{"compound": "beta-Si3N4", "space_group": "P63/m", "system": "P on N's site, on the N site with 3 Si neighbours at a mean 1.74 Å, net spin 1 μB at charge -1 and 0 μB at charge -2, in a metastable form at charge -1", "method": "HSE06 hybrid DFT", "remark": "one charge is never the lowest (negative U)", "trap level Et − Ev (-1/-2) [eV]": 3.67, "trap depth Ec − Et (-1/-2) [eV]": 2.10}
{"compound": "monoclinic HfO2", "space_group": "P21/c", "system": "interstitial W", "method": "G0W0@r2SCAN + r2SCAN relaxation energies", "remark": "a lower state may be missing; spin-orbit coupling matters here, and is left out; less sure for a partly filled d or f shell; the host's gap may be too narrow; not converged with the cell's size; not checked against measurements", "trap level Et − Ev (+2/+1) [eV]": 3.94, "trap level Et − Ev (+1/0) [eV]": 4.47}
{"compound": "cubic BN", "system": "vacancy-H pair (v_B–Hᵢ), energetically preferred configuration in each charge state", "method": "HSE06 hybrid DFT", "remark": "not checked against measurements", "trap level Et − Ev (-1/-2) [eV]": 2.55, "dε(-1/-2)/dP, referenced to the VBM [meV/GPa]": 4, "pressure coefficient of the (-1/-2) transition level relative to the conduction band, as depth below the CBM [meV/GPa]": 0}
{"compound": "interstitial nickel within the layer of free-standing single-layer 2H-WSe₂", "method": "r2SCAN+rVV10", "remark": "the same atoms are lower as another defect; such values missed their lab check", "acceptor ionization energy (0/-1) [eV]": 1.82, "trap depth Ec − Et (0/-1) [eV]": -0.12, "ε(0/-1) − E_vac [eV]": -3.53}
{"compound": "substitutional Pd on the Te site in freestanding 2H-MoTe₂ monolayer", "method": "dielectric-dependent range-separated hybrid r2SCAN", "remark": "such values missed their lab check", "acceptor ionization energy (0/-1) [eV]": 1.50, "trap depth Ec − Et (0/-1) [eV]": 0.41, "ε(0/-1) − E_vac [eV]": -3.90}
{"compound": "substitutional Fe on the Mo site next to S vacancy in freestanding 2H-MoS₂ monolayer", "method": "r2SCAN+rVV10", "remark": "such values missed their lab check", "trap level Et − Ev (-1/-2) [eV]": 2.43, "trap depth Ec − Et (-1/-2) [eV]": -0.67, "ε(-1/-2) − E_vac [eV]": -3.73}
{"compound": "wurtzite GaN", "space_group": "P63mc", "system": "Cr on Ga's site", "method": "HSE06 hybrid DFT", "remark": "less sure for a partly filled d or f shell; the host's gap may be too narrow; this method missed its lab check", "trap level Et − Ev (+1/0) [eV]": 2.02, "donor ionization energy (+1/0) [eV]": 1.19, "acceptor ionization energy (0/-1) [eV]": 2.99, "trap depth Ec − Et (0/-1) [eV]": 0.22}
{"compound": "ordered In₀.₁₂₅Al₀.₈₇₅N", "space_group": "Cm, no. 8", "system": "interstitial Cr (Crᵢ), atomically ordered alloy", "method": "r2SCAN with HSE06 band edges", "remark": "a lower state may be missing; less sure for a partly filled d or f shell; an unsure finite-size correction; the host's gap may be too narrow", "trap level Et − Ev (+3/+2) [eV]": 2.18, "trap depth Ec − Et (+3/+2) [eV]": 2.35, "trap level Et − Ev (+2/+1) [eV]": 3.32, "trap depth Ec − Et (+2/+1) [eV]": 1.21}
{"compound": "O at an interstitial site in low-density amorphous InGaZnO₄, ρ = 4.75 g cm⁻³", "system": "site with a peroxide configuration at q = 0, O–Ga = 1.91 Å and O–In = 2.21 Å on one O, O–Zn = 2.06 Å and O–In = 2.22 Å on the other", "method": "HSE06 hybrid DFT", "remark": "a learned potential made the glass; not checked against measurements, and a related check on crystals missed; one site in one model", "trap level Et − Ev (0/-2) [eV]": 1.13}
{"compound": "4H-SiC", "space_group": "P6₃mc, no. 186", "system": "interstitial N (Nᵢ), net magnetization 0 μB (q = +1), 1 μB (q = 0)", "method": "HISS", "remark": "this method missed its lab check", "trap level Et − Ev (+1/0) [eV]": 1.12, "donor ionization energy (+1/0) [eV]": 2.56}
{"compound": "O at an interstitial site in amorphous In-Ga-Zn oxide (In:Ga:Zn = 2:3:1 at. ratio)", "system": "peroxo site, q = 0 geometry: d(O–Ga) = 1.89 Å, d(O–In) = 2.37 Å, d(O′–Ga) = 1.94 Å, d(O′–In) = 2.20 Å", "method": "r2SCAN meta-GGA", "remark": "a learned potential made the glass; not checked against measurements, and a related check on crystals missed; one site in one model", "trap level Et − Ev (0/-2) [eV]": 0.61}
{"compound": "Zn at the Sn site of monolayer SnSe in its puckered, phosphorene-type phase (free-standing)", "method": "r2SCAN+rVV10", "remark": "such values missed their lab check", "trap level Et − Ev (0/-2) [eV]": 1.47, "trap depth Ec − Et (0/-2) [eV]": -0.08, "ε(0/-2) − E_vac [eV]": -3.18}
{"compound": "cubic La2O3", "space_group": "Ia-3", "system": "Bi on La's site, on the 8a site with 6 O neighbours at a mean 2.45 Å", "method": "G0W0@r2SCAN + r2SCAN relaxation energies", "remark": "spin-orbit coupling matters here, and is left out; r2SCAN misplaces the host's 4f levels; the host's gap may be too narrow; not converged with the cell's size; not checked against measurements", "trap level Et − Ev (+2/0) [eV]": 1.68, "trap level Et − Ev (0/-2) [eV]": 4.16}
{"compound": "wurtzite CdSe", "system": "As-on-Cd substitution (As_Cd)", "method": "G0W0@r2SCAN + r2SCAN+rVV10 relaxation energies", "remark": "spin-orbit coupling matters here, and is left out; a charge may not be stable; not converged with the cell's size; not checked against measurements", "trap level Et − Ev (+2/+1) [eV]": 0.17}
{"compound": "ordered Ga₀.₁₂₅Al₀.₈₇₅N", "space_group": "Cm, no. 8", "system": "Mg-on-Al substitution (Mg_Al), ordered compound, not a random alloy, Wyckoff site 2a, 4 × N at d_avg = 1.90 Å", "method": "r2SCAN with HSE06 band edges + a polaron self-interaction correction", "remark": "may be too deep; the host's gap may be too narrow; this method missed its lab check", "acceptor ionization energy (0/-1) [eV]": 0.99, "trap depth Ec − Et (0/-1) [eV]": 4.24}
{"compound": "extra O atom on the surface of free-standing puckered monolayer GeSe", "method": "dielectric-dependent range-separated hybrid r2SCAN", "remark": "the same atoms are lower as another defect; an unsure charge correction; such values missed their lab check", "trap level Et − Ev (0/-2) [eV]": 1.66, "trap depth Ec − Et (0/-2) [eV]": 0.99, "ε(0/-2) − E_vac [eV]": -3.85}
{"compound": "diamond cubic Si", "system": "C-H pair (C_Si–Hᵢ), energetically preferred configuration in each charge state", "method": "HSE06 hybrid DFT", "acceptor ionization energy (0/-1) [eV]": 1.09, "dε(0/-1)/dP, referenced to the VBM [meV/GPa]": -12, "pressure coefficient of the (0/-1) transition level relative to the conduction band, as depth below the CBM [meV/GPa]": -6}
{"compound": "wurtzite AlN", "space_group": "P63mc", "system": "O on N's site next to a vacancy of N, in its lowest form at each charge", "method": "DD-r2SCAN", "remark": "not checked against measurements", "trap level Et − Ev (+1/0) [eV]": 4.60, "dε(+1/0)/dP, referenced to the VBM [meV/GPa]": 5, "pressure coefficient of the (+1/0) transition level relative to the conduction band, as depth below the CBM [meV/GPa]": 39}
{"compound": "cubic diamond (C)", "system": "Ni substitutional (Ni_C), net magnetization 1 μB (q = +1), 2 μB (q = 0)", "method": "DD-r2SCAN", "remark": "the spin is unsure", "trap level Et − Ev (+1/0) [eV]": 1.49, "donor ionization energy (+1/0) [eV]": 4.10}
{"compound": "adatom of H on free-standing monolayer WS2 (2H) under 4% biaxial tension", "method": "r2SCAN+rVV10+SOC", "remark": "depends on the cell's size; the same atoms are lower as another defect; such values missed their lab check", "acceptor ionization energy (0/-1) [eV]": 1.51, "trap depth Ec − Et (0/-1) [eV]": -0.53, "ε(0/-1) − E_vac [eV]": -4.16}
{"compound": "zinc-blende SiGe", "space_group": "F-43m", "system": "interstitial vanadium (V, which isn't a vacancy), an ordered alloy, in its lowest form at each charge", "method": "HSE06 hybrid DFT", "remark": "the spin is unsure; not checked against measurements", "trap level Et − Ev (+2/+1) [eV]": 0.42, "dε(+2/+1)/dP, referenced to the VBM [meV/GPa]": -6, "pressure coefficient of the (+2/+1) transition level relative to the conduction band, as depth below the CBM [meV/GPa]": -12}
{"compound": "N-for-O substitution in amorphous Ga-Zn oxide with 1 Ga to every 1 Zn", "system": "O site, original bond lengths 1.79 Å (Ga), 1.90 Å (Zn), 1.95 Å (Zn)", "method": "HSE06 hybrid DFT", "remark": "a learned potential made the glass; not checked against measurements, and a related check on crystals missed; one site in one model; includes a lasting rearrangement of the glass", "trap level Et − Ev (+1/-1) [eV]": 1.70}
{"compound": "single N-for-O substitution in an amorphous oxide with cation composition In:Ga:Zn = 2:1:2", "system": "O site, original bond lengths 1.90 Å (Ga), 2.04 Å (In), 2.11 Å (In)", "method": "r2SCAN meta-GGA", "remark": "a learned potential made the glass; not checked against measurements, and a related check on crystals missed; one site in one model", "trap level Et − Ev (+1/-1) [eV]": 0.36}
{"compound": "ordered Sc₀.₁₂₅Al₀.₈₇₅N", "space_group": "Cm, no. 8", "system": "Si-on-N substitution (Si_N), ordered compound, not a random alloy, Wyckoff site 2a, 4 × Al at d_avg = 1.94 Å", "method": "DD-RSH-CAM", "remark": "this method missed its lab check", "trap level Et − Ev (+5/+1) [eV]": 2.34, "trap depth Ec − Et (+5/+1) [eV]": 3.68, "trap level Et − Ev (+1/0) [eV]": 2.66, "donor ionization energy (+1/0) [eV]": 3.36, "acceptor ionization energy (0/-1) [eV]": 3.27, "trap depth Ec − Et (0/-1) [eV]": 2.75}
{"compound": "rutile GeO₂", "space_group": "P4₂/mnm, no. 136", "system": "N-on-O substitution (N_O), energetically preferred configuration in each charge state", "method": "DD-r2SCAN", "remark": "not checked against measurements", "acceptor ionization energy (0/-1) [eV]": 3.03, "dε(0/-1)/dP, referenced to the VBM [meV/GPa]": 4, "pressure coefficient of the (0/-1) transition level relative to the conduction band, as depth below the CBM [meV/GPa]": 48}
{"compound": "La_i in amorphous Si₂N₂O", "system": "cell average, taking the minimum-energy configuration from each cell", "method": "PBEsol on r2SCAN geometries", "remark": "not checked against measurements; a learned potential made the glass; the guest binds to a flaw of the glass in some cells", "trap level Et − Ev (+3/+1) [eV]": 0.49}
{"compound": "alpha-BeO", "system": "Li-on-Be substitution (Li_Be)", "method": "HSE06 hybrid DFT", "remark": "a lower state may be missing; the host's gap may be too narrow; not checked against measurements", "trap level Et − Ev (+1/0) [eV]": 0.23, "donor ionization energy (+1/0) [eV]": 9.33, "acceptor ionization energy (0/-1) [eV]": 0.81, "trap depth Ec − Et (0/-1) [eV]": 8.76}
{"compound": "zinc blende GaAs", "space_group": "F4̄3m, no. 216", "system": "Rh-on-Ga substitution (Rh_Ga)", "method": "r2SCAN with HSE06 band edges", "remark": "spin-orbit coupling matters here, and is left out; less sure for a partly filled d or f shell", "trap level Et − Ev (+1/0) [eV]": 0.46, "donor ionization energy (+1/0) [eV]": 0.89, "acceptor ionization energy (0/-1) [eV]": 0.87, "trap depth Ec − Et (0/-1) [eV]": 0.48}
{"compound": "one In interstitial in organosilicate glass (SiCOH) with one CH3 per Si", "system": "cell average, taking the minimum-energy configuration from each cell", "method": "r2SCAN meta-GGA", "remark": "not checked against measurements; the glass is a bond-switching model; inside a band", "trap level Et − Ev (+2/+1) [eV]": -0.65}
{"compound": "Si2CN4", "space_group": "Aea2", "system": "interstitial Mg", "method": "HSE06 hybrid DFT", "remark": "a lower state may be missing; the carriers may be the host's own; a charge may not be stable; the host's gap may be too narrow; this method missed its lab check", "trap level Et − Ev (+2/+1) [eV]": 3.17, "trap depth Ec − Et (+2/+1) [eV]": 2.64, "trap level Et − Ev (+1/0) [eV]": 3.32, "donor ionization energy (+1/0) [eV]": 2.49}
{"compound": "substitutional Mn on the Mo site in freestanding 2H-MoSe₂ monolayer", "method": "rev-vdW-DF2", "remark": "its spin or shape changed in this method; such values missed their lab check", "trap level Et − Ev (+1/0) [eV]": 0.46, "donor ionization energy (+1/0) [eV]": 1.04, "ε(+1/0) − E_vac [eV]": -5.08, "acceptor ionization energy (0/-1) [eV]": 1.28, "trap depth Ec − Et (0/-1) [eV]": 0.22, "ε(0/-1) − E_vac [eV]": -4.26}
{"compound": "Na adatom on freestanding monolayer 1T-HfS₂", "method": "r2SCAN+rVV10+SOC", "remark": "a shallow level, mostly set by the cell's size; depends on the cell's size; such values missed their lab check", "trap level Et − Ev (+1/0) [eV]": 1.34, "donor ionization energy (+1/0) [eV]": 0.22, "ε(+1/0) − E_vac [eV]": -5.30}